Crystal & Space group & Case & lab value & Method & Result \\
\hline
t-hafnium oxide & - & pressurized to 4 GPa & HfO2 (phase not stated) at ambient pressure: electronic permittivity 4 (from refractive index squared) & DFT-PBEsol & wavenumber of the lowest-lying optical phonon at the Brillouin zone centre (negative if imaginary) 108.8 cm-1; direction-averaged optical dielectric constant 5.153 \\
Ga2PAs & Pm & - & - & GFN1-xTB (tight binding) & wavenumber of the lowest-lying optical phonon at the Brillouin zone centre (negative if imaginary) 50.24 cm-1 \\
zinc-blende AlAs & F-43m & -4.5% biaxial strain in the (110) plane, other dimensions held & unstrained AlAs (zincblende, F-43m): electronic permittivity 8.16 & DFT-PBEsol & wavenumber of the lowest-lying optical phonon at the Brillouin zone centre (negative if imaginary) 389.0 cm-1; direction-averaged optical dielectric constant 9.208 \\
rhombohedral InGaAsSb & R3m, No. 160 & - & - & MACE-MPA-0 (machine-learned potential) & wavenumber of the lowest-lying optical phonon at the Brillouin zone centre (negative if imaginary) 40.21 cm-1 \\